| compound | space group | system | functional | remark | magnetic moment per atom [Bohr magnetons per atom] |
|---|---|---|---|---|---|
| KH2MnPO5 | Pmn21 | (100) surface, 11.3 Å film | r2SCAN meta-GGA | not the ground state | 0.50 |
| H2V2O5 | C2/m | - | PBEsol+SOC | - | 0.22 |
| Mn5ZnGa4 | P4/mmm, #123 | (101) facet, slab thickness = 7.9 Å | DFT-LDA | - | 1.48 |
| Fe8Zn | I4/mmm, #139 | - | HSE06 hybrid DFT | - | 2.50 |
| Pt4NiAu | P4/mmm, #123 | (110) facet, slab thickness = 7.8 Å | HSE06 hybrid DFT | - | 0.34 |
| MoCo3 | Pmmn, #59 | (100) facet, slab thickness = 6.0 Å | optB88-vdW | - | 0.50 |
| Pd6MnNiS8 | P2/m, #10 | - | BEEF-vdW | - | 0.23 |
| MnSi2 | I4/mmm, #139 | - | r2SCAN meta-GGA | - | 0.32 |
| Ti3IrCo2 | P-3m1, #164 | (10-10) facet, slab thickness = 7.3 Å | DFT (PBEsol) | - | 0.00 |
| La3CoGa3Ge2 | P-62m, #189 | (10-10) facet, slab thickness = 18.6 Å | HSE06 hybrid DFT | - | 0.12 |
| CoCu5 | Pm, #6 | - | DFT-LDA | - | 0.22 |
| Sr2CuCrO3S | P4/nmm, #129 | (100) facet, slab thickness = 7.7 Å | DFT (PBEsol) | - | 0.38 |
| MnGe4Se5 | - | film with its surfaces parallel to the (100) planes, ~9 Å thick | SOGGA | - | 0.50 |
| CsVI3 | P6_3/mmc, #194 | - | PBEsol+U | not the ground state | 0.60 |
| Hf2VPtSe6Te2 | Pm | - | rev-vdW-DF2 | - | 0.10 |
| NaTl2CrCl6 | P-3m1, #164 | - | r2SCAN meta-GGA | - | 0.30 |
| Ti3Pd2PtIn3 | P-62m, #189 | - | r2SCAN meta-GGA | - | 0.25 |
| FeRhPd | P4/nmm, #129 | (100) facet, slab thickness = 4.0 Å | DFT (PBEsol) | - | 1.26 |
| Np2NSb | R-3m, #166 | (11-20) facet, slab thickness = 10.0 Å | DFT (PBEsol) | - | 1.96 |
| Na2UI6 | R-3 | sheet, 1 layer | r²SCAN+SOC | - | 0.21 |
| Gd2CoAl4Ge2 | I4/mmm | (101) surface, 8.0 Å film | vdW-DF2 | - | 1.60 |
| Sm2CrMoO8 | I-4m2, #119 | - | HSE12s | - | 1.00 |
| NbMoCo4 | P-3m1, #164 | (10-10) facet, slab thickness = 4.0 Å | LDA+SOC | doubtful | 0.28 |
| NpOSe | P4/nmm, #129 | (100) facet, slab thickness = 3.8 Å | DFT (PBEsol) | - | 1.00 |